Ag4AuSnSb2 (space group P-4m2) by GGA-PBEsol -> calculated band gap 0.00 eV
TiGeO₄ (space group #8) by HSE -> calculated band gap 4.18 eV
TiSiC₂ (space group #186), +1.5% uniaxial strain along [11-20], other dimensions held by HSE03 -> calculated band gap 1.75 eV
ordered CrS₁.₅Se₀.₅ (space group #156), +1% biaxial strain in the (0001) plane by optB88-vdW (remark: doubtful: the gap is so narrow that the bands may be crossed or inverted) -> calculated band gap 0.04 eV
NiPtSi2 (space group Pmc21), on the lattice of IrPtSi2 by HISS -> calculated band gap 0.00 eV
Nb₆Si₂BC (space group #12), on the lattice of Zr6Si2BC by GGA-PBEsol -> calculated band gap 0.00 eV
NbWS₄ (space group #10) by HSE06+D3(BJ) -> calculated band gap 0.00 eV
Co₂Ag₃Al₃ (space group #123), at 7.5 GPa by HSE -> calculated band gap 0.00 eV
RbCrSe2O8 (space group P-3), spins parallel by PBE0-1/3 -> calculated band gap 6.71 eV
CoAg (space group R-3m), at 8 GPa by GGA-PBEsol -> calculated band gap 0.00 eV
Ni2AgCu5 (space group Pmm2) by HISS -> calculated band gap 0.00 eV
Ag2CdSnTe4 (space group I-42m), -2% uniaxial strain along [001] by r²SCAN (remark: doubtful: the gap is so narrow that the bands may be crossed or inverted) -> calculated band gap 0.14 eV